{"formula": "Hf4Cu2Zn5", "sg": "P2/m", "xc": "r2SCAN", "hyperbolic bandwidth [eV]": 0.00, "avg. Im ε_inter for λ from 800 to 2500 nm": 47}
{"formula": "Ag3InSn2", "sg": "Cmcm", "xc": "r2SCAN", "main component V_zz of the EFG tensor at In [×10²¹ V/m²]": -10.2, "η_Q(In)": 0.45, "abs(C_Q) for In [MHz]": 191, "highest ν_NQR(In) [MHz]": 31.4, "main component V_zz of the EFG tensor at Sn [×10²¹ V/m²]": -10.9, "η_Q(Sn)": 0.67}